crystal; system; theory; remark; net Bader charge of the oxygen atom in the ground state [e]; net Bader charge of the core-ionized oxygen atom, core-hole charge included [e]
am-HfO2 with a surface OH concentration of 6.7 per nm²; "surface O atom (bonded to 2 H and Hf; donating an H bond to O; 1.2 Å below the adsorbate-free surface's top heavy atom) beside reacted GeCl4 (split into Cl3Ge (on O) and Cl (on Hf)), at a coverage of 0.84/nm²"; r²SCAN on r²SCAN+rVV10 geometries; "one small patch, and a learned potential made the glass; other products may be lower"; -1.35; -0.84